Computed values

At the r2SCAN meta-GGA level, the (110) Hf₂MoIn surface (P4/mmm) (thickness t = 9.7 Å) shows a mean distance to the nearest neighbour of 2.851 Å, a distance between the film's outermost nuclei of 7.754 Å and a shortest distance between two atoms of 2.736 Å.

At the r2SCAN meta-GGA level, the (100) facet of copper monoxide (CuO) (I4/m) (thickness t = 3.4 Å) shows a mean distance to the nearest neighbour of 1.873 Å, a distance between the film's outermost nuclei of 1.489 Å and a shortest distance between two atoms of 1.851 Å.

At the r2SCAN meta-GGA level, the (112̄0) TaWN₂ surface (P3m1) (thickness t = 4.5 Å) shows a mean distance to the nearest neighbour of 1.984 Å, a distance between the film's outermost nuclei of 3.623 Å and a shortest distance between two atoms of 1.927 Å.

At the r²SCAN+D3(BJ) level, a sheet of 1T'-WTe2 (P21/m) (1 layer) shows a mean distance to the nearest neighbour of 2.742 Å, a height between the outermost atoms of 4.149 Å, a lattice constant a of 3.490 Å and a lattice constant b of 6.278 Å.